{"formula": "organosilicate glass (SiCOH) with two methyl groups to three Si (modelled as Si27C18O45H54)", "case": "one CO2 molecule, at one cell's lowest site, centred 2.52 Å from the nearest atom of the undisturbed glass, closest contact O to H 2.55 Å", "xc": "r2SCAN+rVV10", "remark": "not checked against measurements; the glass is a bond-switching model", "E_sol (vs. free gas, < 0 if bound) [eV]": -0.39, "ZPE correction to the solution energy [eV]": 0.03}
{"formula": "the reaction CH2C(O)CHCHCHCH* → CHCHCHCHC(CH)O* + H* on Ir(211)", "xc": "harmonic transition-state theory on optB88-vdW//rev-vdW-DF2", "remark": "the same calculation in rev-vdW-DF2 missed its lab check on barriers", "log10 of the forward rate constant in s⁻¹ at 200 °C": 6.5, "log10 of the forward rate constant in s⁻¹ at 300 °C": 7.7, "log10 of the forward rate constant in s⁻¹ at 400 °C": 8.6, "log10 of the reverse rate constant in s⁻¹ at 300 °C, per site at unit coverages": 5.2}
{"formula": "NH2(ads) on O-precovered Ru(0001) with an O areal density of 5.9 × 10^14 cm⁻²", "case": "slab area 1.02 × 10⁻¹⁴ cm² per cell", "xc": "optB88-vdW//rev-vdW-DF2", "remark": "the same calculation in rev-vdW-DF2 missed its lab check on clean surfaces", "formation energy with NH3(g) and H2(g) as reference states [eV]": -0.49, "weakening of adsorption relative to the clean surface (positive if weaker) [eV]": 0.25}
{"formula": "amorphous phase of InGaZnO4 (3 K/ps quench)", "case": "O atom (bonded to 1 In, 2 Ga and 1 Zn; 2.80 Å from the defect) at an O vacancy (charge 0; the missing O was bonded to 3 In; nearest metals In at 1.7 Å, In at 2.1 Å, In at 2.4 Å, Ga at 2.9 Å and Ga at 3.5 Å)", "xc": "LAK on r2SCAN geometries", "remark": "such values missed their lab check; a learned potential made the glass", "C_Q(¹⁷O) [MHz]": 5.34}
{"formula": "polar α-In2Se3-type monolayer Ga2Se3 covered with a monolayer of ZrS2", "case": "1×1/1×1 stack, matching strain applied to the polar layer, its 6-fold side facing ZrS2 and its polarization P pointing away", "xc": "r2SCAN+rVV10", "remark": "not checked against measurements", "Ev relative to the top-surface vacuum level (maximum at k = 0.24 × ΓM from Γ) [eV]": -6.177, "share of the VBM partial charge density in layer 1 from the bottom [%]": 100, "share of the VBM partial charge density in layer 2 from the bottom [%]": 0.00, "conduction band minimum at M relative to the top vacuum level [eV]": -5.316, "wavefunction weight on layer 1 from the bottom at the conduction band edge Ec [%]": 5, "wavefunction weight on layer 2 from the bottom at the conduction band edge Ec [%]": 95}
{"formula": "amorphous Ta2O5 with 4.7 OH per nm²", "case": "reaction O-H* + HfCl4 → O-HfCl3* + HCl at a full inhibitor layer of (dimethylamino)trimethylsilane (bound by SiMe3(NMe2) + H* → SiC3H9* + C2H7N; 3.9 per nm²), less one molecule per cell,, 1.27 nm² cell, gas at 10 Pa", "xc": "transition-state theory on HSE06-D3(BJ)//r2SCAN+rVV10", "remark": "not checked against measurements; one patch of a glass that a learned potential made; the slab has a lower form; with estimated vibrations", "log10 of the net rate per site in s⁻¹ at 150 °C, ignoring competing reactions": -0.7, "log10 of the net rate per site in s⁻¹ at 250 °C, ignoring competing reactions": -0.6, "log10 of the net rate per site in s⁻¹ at 350 °C, ignoring competing reactions": -0.6}
{"formula": "chlorinated α-Al2O3(0001), with 5.1 terminal Cl and 5.1 bridging OH per nm²", "case": "band of the bend of OH bonded to three Al (the lower in wavenumber of 2 such; 7 modes per cell), computational cell 1.4 nm² in area", "xc": "r2SCAN+rVV10", "remark": "such values missed their lab check in r2SCAN+rVV10; less sure, as it couples to atoms that were held", "mean harmonic wavenumber weighted by IR intensity [cm^-1]": 705, "harmonic vibrational frequency upon H-to-D isotopic substitution [cm^-1]": 623}
{"formula": "β-ZrF4(100) with one extra ZrF4 unit", "case": "reaction Zr(Me2amd)2* + F* + H(Me2amd)(g) → Zr(Me2amd)3* + HF(g) (Me2amd = N,N'-dimethylacetamidinate) at the added Zr atom (originally bonded to 6 F), periodic surface cell, 1.54 nm² in area", "xc": "HSE06-D3(BJ)//r2SCAN+rVV10", "remark": "not checked against measurements; a state may be metastable", "reaction energy ΔE for taking up the ligand [eV]": 0.82}
{"formula": "H-passivated In0.25Ga0.75N(0001), except at the reaction site", "case": "reaction CH3* + H* → CH4(g) (recombinative desorption) at two neighbouring top atoms (Ga-CH3 and Ga-H), 0.75 ML H coverage, 1.11 nm² surface cell", "xc": "RPBE//r2SCAN+rVV10", "remark": "r2SCAN+rVV10 missed its lab check on barriers; one random arrangement of the alloy", "forward reaction barrier, Ea,fwd [eV]": 2.28, "barrier for the back reaction of the adsorbed products [eV]": 0.91}
{"formula": "amorphous SiO2 with 4.1 Si-CH3 per nm²", "case": "C atom (in a molecule with no bond to the surface; bonded to N and 2 C) of intact adsorbed aniline, coverage 0.69 per nm²", "xc": "r2SCAN ΔSCF on r2SCAN+rVV10 geometries", "remark": "its lab check passed, but had no case like this; one small patch, and a learned potential made the glass", "C 1s binding energy (referenced to the vacuum level of the adsorbate-free surface, calibrated to one measured line) [eV]": 290.10}
{"formula": "gas-phase dissociative electron attachment e⁻ + AlH3(NCMe) → AlH2(NCMe)⁻ + H", "case": "NCMe: acetonitrile", "xc": "CCSD(T)//ωB97X-D3(BJ)", "remark": "not checked against measurements", "0 K thermochemical threshold energy [eV]": 2.64}
{"formula": "3C-silicon carbide", "sg": "F-43m, #216", "case": "interstitial arsenic (As_i), defect charge +1, spin moment 2 μB, concentration 1·10²⁰ cm⁻³, neglecting scattering by free electrons and holes", "xc": "r2SCAN + T-matrix and Boltzmann transport", "remark": "this method missed its lab check on dopants that give free carriers; the defect's scattering is probably a little low; leaves out scattering by the defect's spin or reorientation; may not be converged in the phonon mesh", "suppression of the phonon thermal conductivity at room temperature [%]": 68, "added lattice thermal resistivity Δ(1/κL) at room temperature [m K/kW]": 4.2}
{"formula": "gas-phase reaction W(vtms)(CO)5 → W(vtms)(CO)4 + CO", "case": "vtms: vinyltrimethylsilane", "xc": "ωB97M-V//PBE0-D3(BJ)", "remark": "this method missed its lab check", "bond dissociation enthalpy at 298 K [kJ mol⁻¹]": 124.9, "G(products) − G(reactants) at 298 K and 1 bar [kJ mol⁻¹]": 81, "G(products) − G(reactants) at 500 K and 1 bar [kJ mol⁻¹]": 49, "G(products) − G(reactants) at 700 K and 1 bar [kJ mol⁻¹]": 18}
{"formula": "F_O in a-In2O3", "case": "charge -1, as a fluoride ion, with two electrons trapped near it, with F bonded to In at 2.13 Å, In at 2.41 Å", "xc": "r²SCAN", "remark": "a learned potential made the glass; the ion has left its site, so it's more like an interstitial near a neutral vacancy; in a larger cell the conduction band may take its electrons", "highest harmonic vibrational frequency of the defect atoms (host fixed) [cm^-1]": 368, "Bader charge of that F [e]": -0.79}
{"formula": "clean Si(100)-p(2×2) with buckled dimers", "case": "intact adsorbed CF3COOH, adsorption density 0.85 nm⁻²", "xc": "r2SCAN on r2SCAN+rVV10 geometries", "remark": "at best metastable, as a reacted form is lower", "E_vac(with adsorbate) − E_vac(without adsorbate) [eV]": 0.11}
{"formula": "amorphous In-Ga-Zn oxide (In:Ga:Zn = 5:1:6)", "case": "In atom (neighbours O at 2.05, 2.07 and 2.12 Å; nearest metal Zn at 2.73 Å; 1.63 Å from the defect) with the most spin in its sphere at an O vacancy (charge +1; the missing O was bonded to 1 In and 3 Zn; nearest metals In at 1.6 Å, Zn at 2.0 Å, Zn at 2.2 Å, Zn at 2.6 Å and Zn at 3.0 Å)", "xc": "r²SCAN", "remark": "not checked against measurements; a learned potential made the glass; this method's Ga and In couplings were 30 to 70% too small in two measured radicals; the isotropic part lacks core polarization; this form is never the stable one in HSE06", "¹¹⁵In Fermi contact hyperfine coupling [MHz]": 2615, "¹¹⁵In hyperfine interaction along the principal axis of weakest coupling [MHz]": 2524, "¹¹⁵In A-tensor principal value (middle by absolute value) [MHz]": 2529, "A_max(¹¹⁵In) (hyperfine principal value of largest magnitude) [MHz]": 2792}